Calculated properties

reaction Ti(CH3)Cl3(g) + 2/3 Si3H8(g) → TiSi2(s) + 2/3 H2(g) + CH4(g) + 3 HCl(g) / ωB97M-V with measured sublimation enthalpies and rev-vdW-DF2's formation energy of the solid (remark: this method missed its lab check) / 298 K reaction enthalpy: -0.11 eV
reaction 5 Ti(CH3)2Cp2(g) + 13 SiH4(g) → Ti5Si3(s) + 10 cyclo[CH(SiH3)CHCHCHCH](g) + 5 C2H4(g) + 16 H2(g) / CCSD(T) with measured sublimation enthalpies and rev-vdW-DF2's formation energy of the solid / 298 K reaction enthalpy: 7.22 eV
reaction Pt(CH3)2(cod)(g) + CH3CH2OH(g) → Pt(s) + cod(g) + CH3CHO(g) + 2 CH4(g), cod: 1,5-cyclooctadiene / CCSD(T) with measured sublimation enthalpies / 298 K reaction enthalpy: -1.12 eV
reaction 5 TaF5(g) + 10.16 SiHCl3(g) + 11.97 H2(g) → Ta5Si3(s) + 60/17 SiF4(g) + 3.627 SiHF3(g) + 518/17 HCl(g) / ωB97M-V with measured sublimation enthalpies and rev-vdW-DF2's formation energy of the solid (remark: this method missed its lab check) / 298 K reaction enthalpy: 10.76 eV